Calculated properties

| Crystal | Space group | System | Functional | Remark | Result |
|---|---|---|---|---|---|
| YRhCuSi2 | I-4m2 | - | DFT (PBEsol) | - | lowest optical phonon frequency at Γ (imaginary shown as negative) 142.9 cm^-1; ab-plane electron-phonon resistivity at room temperature 30.60 μΩ-cm; phonon contribution to the c-axis resistivity at room temperature 15.55 μΩ-cm; λ$_{ep}$ 0.438; electron MFP at room temperature 5.382 nm |
| potassium thorium antimonide (K$_2$ThSb$_2$) | P$\bar{3}$m1 | - | HISS+SOC | doubtful | electron effective mass 0.58 m_e |
| Sc-Rh-Ni-Cd compound ScRhNiCd | F$\bar{4}$3m | - | HSE06 hybrid DFT | - | lowest optical phonon frequency at Γ (imaginary shown as negative) 146.8 cm^-1 |
| tantalum selenide (Ta$_2$Se) | P4/nmm | +1% biaxial strain in the (001) plane | HSE06+D3(BJ) | - | density of states within about 0.2 eV of the Fermi energy 0.407 states/eV per atom; total energy per atom referenced to zero strain 4.896 meV/atom; avg. in-plane stress (+ = tension) 4.338 GPa |